## hexagonal BiZr4N2S [P-6m2]
DFT (r2SCAN) results
Re εr at 633 nm wavelength: -4.5
dielectric loss factor ε″ at 633 nm wavelength: 22

## tetragonal ordered LiHg0.2Cd0.8 [P4/mmm]
DFT (r2SCAN) results
Re εr at 633 nm wavelength: -20
dielectric loss factor ε″ at 633 nm wavelength: 14

## monoclinic PdBiSb [P21/m]
r2SCAN+rVV10 results
Re εr at 633 nm wavelength: -7.3
dielectric loss factor ε″ at 633 nm wavelength: 24

## rhombohedral Ca3TaNb3N8 [R-3m]
DFT (r2SCAN) results
Re εr at 633 nm wavelength: 8.3
dielectric loss factor ε″ at 633 nm wavelength: 1.2

## tetragonal La2PdCu4Ge3 [P-4m2]
DFT (r2SCAN) results
Re εr at 633 nm wavelength: -1.3
dielectric loss factor ε″ at 633 nm wavelength: 16

## MgCu3Al2 [P4/mmm]
DFT (r2SCAN) results
Re εr at 633 nm wavelength: -15
dielectric loss factor ε″ at 633 nm wavelength: 33

## triclinic Cu4Au3Ga4 [P1]
DFT (r2SCAN) results
Re εr at 633 nm wavelength: -22
dielectric loss factor ε″ at 633 nm wavelength: 12

## Y2AgAu2 [P4/mbm]
DFT (r2SCAN) results
Re εr at 633 nm wavelength: -9.7
dielectric loss factor ε″ at 633 nm wavelength: 11

## Hf2Ni2Pt [P4/mbm]
DFT (r2SCAN) results
Re εr at 633 nm wavelength: -1.7
dielectric loss factor ε″ at 633 nm wavelength: 16

## Mg2RhAu [P4/mmm]
DFT (r2SCAN) results
Re εr at 633 nm wavelength: -16
dielectric loss factor ε″ at 633 nm wavelength: 15

## cubic Ca6Al2NF [Fm-3m]
DFT (r2SCAN) results
Re εr at 633 nm wavelength: 6.5
dielectric loss factor ε″ at 633 nm wavelength: 6.5

## tetragonal V4Mo5Cr [P4/mmm]
DFT (r2SCAN) results
Re εr at 633 nm wavelength: -2.3
dielectric loss factor ε″ at 633 nm wavelength: 29